HSEsol gives cubic ReGa [#198] a D(E) averaged from about 0.2 eV below to about 0.2 eV above E$_{F}$ of 0.604 states/eV per atom.